We ran r2SCAN+rVV10 on a Xe atom (bonded to 2 F) of intact adsorbed XeF2 on ZrO₂(1̄11) (monoclinic, hydroxylated, bridging OH at 4.5 nm⁻²) (at a coverage of 0.75/nm²) (remark: at best metastable, as a reacted form is lower) and found that its shortest bond length Xe-F is 1.97 Å, its longest bond length Xe-F is 2.07 Å and its height above the adsorbate-free surface's top heavy atom is 1.7 Å.